First-principles data

B1 InN, -0.75% [001] uniaxial strain by PBEsol => lowest zone-center optical phonon frequency (negative if imaginary) 265.6 1/cm
L12 Pt₃Sc by WC => density of states within about 0.4 eV of the Fermi energy 0.606 states/eV per atom